r²SCAN+SOC predicts that a neutral Pd antisite on the Al site in Pt₂PdAl (space group P4/mbm) (32-atom simulation cell) has a density of states within about 0.4 eV of the Fermi level of 0.657 states/eV per atom.
r²SCAN+D3(BJ)-ATM+SOC predicts that a neutral H interstitial defect in TiSn₂PtS₈ (space group P2/m) (24-atom simulation cell) has a density of states within about 0.4 eV of the Fermi level of 0.141 states/eV per atom.
r²SCAN gives Si substituting for Ni in SrLaNiO₄ (space group I4mm) (1 out of 5) a density of states within about 0.4 eV of the Fermi level of 0.092 states/eV per atom, a spin polarisation near the Fermi level of 95.06 %, a net spin moment of the cell of 5 μB and a largest spin moment on one atom of 1.168 μB.
HSE gives Na substituting for Ti in Ti₂AlN MAX phase (1 out of 16) a density of states within about 0.4 eV of the Fermi level of 0.312 states/eV per atom.
HSE gives CaTl₃ (space group Pm3̄m) a density of states within about 0.4 eV of the Fermi level of 0.453 states/eV per atom.
vdW-DF gives Ni substituting for Au in Au₂Ag₇ (space group P3̄1m) (doped with 25% nickel) a density of states within about 0.4 eV of the Fermi level of 0.363 states/eV per atom.
GGA-PBEsol predicts that Ni substituting for Mn in Mn₂CoB₂ (space group Cmmm) (doped with 12.5% nickel) has a density of states within about 0.4 eV of the Fermi level of 0.746 states/eV per atom, a spin polarisation near the Fermi level of -5.21 %, a net spin moment of the cell of 17.48 μB and a largest spin moment on one atom of 2.053 μB.
GGA-PBEsol predicts that Al substituting for Si (site 2 of 2) in W2TiSi2C5 (space group P3m1) (1 in 8) has a density of states within about 0.4 eV of the Fermi level of 0.375 states/eV per atom.
r²SCAN+SOC predicts that CaRu₂Zn₂B (space group P4/mmm) has a density of states within about 0.4 eV of the Fermi level of 0.591 states/eV per atom.
HSE gives Co substituting for Al in MnAl (space group Pm3̄m) (1 out of 16) a density of states within about 0.4 eV of the Fermi level of 0.301 states/eV per atom, a spin polarisation near the Fermi level of -43.13 %, a net spin moment of the cell of 59.51 μB and a largest spin moment on one atom of 3.838 μB.
HSE gives Mg₇Pt₂Au₂ (space group Imm2) a density of states within about 0.4 eV of the Fermi level of 0.273 states/eV per atom.
HSE predicts that Co substituting for Pt (site 2 of 2) in FePt₃ (space group P4/mmm) (1 out of 24) has a density of states within about 0.4 eV of the Fermi level of 0.413 states/eV per atom, a spin polarisation near the Fermi level of 3.08 % and a largest spin moment on one atom of 3.911 μB.